{"formula": "Mg1 Zn4", "sg": "#12", "case": "In-on-Zn substitution (site 1 of 2), 1 of 24 replaced", "xc": "r2SCAN-L", "remark": "doubtful", "density of states within about 0.4 eV of the Fermi level [states/eV per atom]": 0.302}
{"formula": "Au5Sn2Sb2", "sg": "C2/m", "xc": "r2SCAN", "lattice constant a [Å]": 13.36, "lattice constant b [Å]": 4.471, "lattice constant c [Å]": 8.896}
{"formula": "C1 Hf2 N5 Nb4", "sg": "#156", "case": "neutral Hf vacancy (next to 3 C and 3 N), cell size N_atoms = 48", "xc": "SCAN+rVV10", "density of states within about 0.4 eV of the Fermi level [states/eV per atom]": 0.288}
{"formula": "C2 S1 V4 Zn1", "sg": "#187", "xc": "LDA", "density of states within about 0.4 eV of the Fermi level [states/eV per atom]": 0.627}
{"formula": "Mn1 Ni6 Pt5", "sg": "#65", "xc": "PBEsol", "longitudinal speed of sound in a polycrystal [km/s]": 4.655, "transverse speed of sound in a polycrystal [km/s]": 2.449, "elastic Debye temperature [K]": 350.3}
{"formula": "Ba1 Ge1 Pt1 Sr1", "sg": "#160", "xc": "r2SCAN+SOC", "density of states within about 0.2 eV of the Fermi level [states/eV per atom]": 0.654, "mean Fermi velocity [10⁵ m/s]": 2.996}
{"formula": "Hf2 Mo1 Ru1", "sg": "#123", "case": "(110) facet, thickness t = 4.6 Å", "xc": "HSEsol", "work function [eV]": 3.96}
{"formula": "Ge1 Se3 Sn2 Te1", "sg": "#8", "xc": "r2SCAN", "density of states within about 0.4 eV of the Fermi level [states/eV per atom]": 0.330, "highest zone-centre vibration of the computed cell [cm⁻¹]": 191.7, "energy of mixing from Sn2GeTe4 and Sn2GeSe4 in the C2/m structure [meV/atom]": 11.42}
{"formula": "Ba2 Ga3 Si1", "sg": "#69", "case": "As-on-Si substitution, 1 of 4 replaced", "xc": "r2SCAN", "lattice constant a [Å]": 8.683, "lattice constant b [Å]": 10.27, "lattice constant c [Å]": 15.00, "mean distance from the doped site to its 3 nearest neighbours [Å]": 2.611, "change in volume per atom [%]": 0.054}
{"formula": "Ta2 V1 W3", "sg": "#123", "xc": "PBEsol", "density of states within about 0.4 eV of the Fermi level [states/eV per atom]": 0.768}
{"formula": "Co1 Pd1 Y4", "sg": "#15", "xc": "BEEF-vdW", "density of states within about 0.4 eV of the Fermi level [states/eV per atom]": 1.172}
{"formula": "Al3 Ga2 Ir1 Sc3", "sg": "#189", "xc": "MGGAC", "density of states within about 0.2 eV of the Fermi level [states/eV per atom]": 0.312}